DFT results

Task: estimate the v2-sregTM result for HgGe₂Sn₂Te₅ (Imm2).
Answer: density of states within about 0.2 eV of the Fermi level 0.283 states/eV per atom

Task: estimate the DFT (r2SCAN) result for alpha-VIr (Cmmm) (-0.5% uniaxial strain along [100]).
Answer: density of states within about 0.2 eV of the Fermi level 0.491 states/eV per atom, mean Fermi velocity 3.146 10⁵ m/s, energy relative to the unstrained cell 0.305 meV/atom and uniaxial stress, positive in tension -1.690 GPa

Task: estimate the DFT (LDA) result for SrPdP (I4₁md).
Answer: density of states within about 0.2 eV of the Fermi level 0.422 states/eV per atom, shear modulus (Hill average) 39.71 GPa, Young's modulus (Hill average) 104.2 GPa, elastic constant C11 127.9 GPa, elastic constant C12 60.63 GPa and elastic constant C13 74.00 GPa

Task: estimate the DFT (r2SCAN) result for MoSi2-type Au2Al (I4/mmm) (-0.8% uniaxial strain along [110]).
Answer: density of states within about 0.2 eV of the Fermi level 0.223 states/eV per atom, mean Fermi velocity 12.30 10⁵ m/s, energy relative to the unstrained cell 0.351 meV/atom and uniaxial stress, positive in tension -0.888 GPa

Task: estimate the AM05 result for Cd4Pd2GaAl (P-6m2) (on the lattice of Mg4Pd2GaAl).
Answer: density of states within about 0.2 eV of the Fermi level 0.224 states/eV per atom

Q: What does vdW-DF3-opt2 give for BaSbSi (P6̄m2)?
A: The density of states within about 0.2 eV of the Fermi level is 0.560 states/eV per atom and the mean Fermi velocity is 6.028 10⁵ m/s.

Q: What does DFT (r2SCAN) give for Re2CoSn3 (Cmmm) (on the lattice of Mn2CoSn3) (remark: doubtful: the cells may be in different spin or electronic states, so their differences needn't come from the stated change)?
A: The density of states within about 0.2 eV of the Fermi level is 0.727 states/eV per atom.

Q: What does AM05+SOC give for Fe₂BC (Amm2)?
A: The density of states within about 0.2 eV of the Fermi level is 0.863 states/eV per atom, the largest spin moment on one atom is 1.967 μB and the largest orbital moment on one atom, in size is 0.027 μB.

Q: What does N12-SX give for AlZr2Ti (P4/mmm)?
A: The density of states within about 0.2 eV of the Fermi level is 0.774 states/eV per atom and the mean Fermi velocity is 4.436 10⁵ m/s.

Q: What does HSEsol give for SrHg3Ga (I4mm)?
A: The density of states within about 0.2 eV of the Fermi level is 0.360 states/eV per atom.

Task: estimate the r2SCAN+SOC result for BaMgPd₂Zn (I4̄m2).
Answer: density of states within about 0.2 eV of the Fermi level 0.351 states/eV per atom

Q: What does MS1 give for L12 NbRu3 (Pm-3m)?
A: The density of states within about 0.2 eV of the Fermi level is 1.060 states/eV per atom and the mean Fermi velocity is 5.074 10⁵ m/s.

Task: estimate the DFT (r2SCAN) result for Fe₃Ni₃Sb₂As (P6̄) (remark: not the ground state).
Answer: density of states within about 0.2 eV of the Fermi level 0.644 states/eV per atom, spin polarisation near the Fermi level -28.52 % and largest spin moment on one atom 2.920 μB

Task: estimate the mTASK result for GdFe₂ (Fd3̄m) (remark: not the ground state).
Answer: density of states within about 0.2 eV of the Fermi level 0.795 states/eV per atom, spin polarisation near the Fermi level -63.00 % and largest spin moment on one atom 6.435 μB

Q: What does r2SCAN+rVV10 give for TiNi₄Au (F4̄3m)?
A: The density of states within about 0.2 eV of the Fermi level is 0.603 states/eV per atom.

Q: What does SCAN give for HfNbO₄ (I4̄m2) (under 4 GPa pressure)?
A: The density of states within about 0.2 eV of the Fermi level is 0.847 states/eV per atom.